* rhombohedral BaSrCa₂Au₄ (space group R3̄m): r²SCAN calculated electronic band gap 0.00 eV
* NbVCu (space group P21/m): r²SCAN Nb 4d orbital occupancy per atom 4.5, centre of gravity of the occupied Nb 4d states with respect to the Fermi energy -2.23 eV, V 3d orbital occupancy per atom 3.9, centre of gravity of the occupied V 3d states with respect to the Fermi energy -1.45 eV, Cu 3d orbital occupancy per atom 9.6, centre of gravity of the occupied Cu 3d states with respect to the Fermi energy -3.52 eV
* monoclinic C₁₁H₉NO₄ (space group P2₁): r²SCAN+rVV10 volume per atom 9.3 Å3/atom
* Sr6S5 (space group C2/m): r²SCAN+rVV10 elastic constant C44 34.9 GPa, elastic constant C55 35.4 GPa, elastic constant C66 29.9 GPa, elastic constant C15 -7.1 GPa, elastic constant C25 7.2 GPa, elastic constant C35 0.1 GPa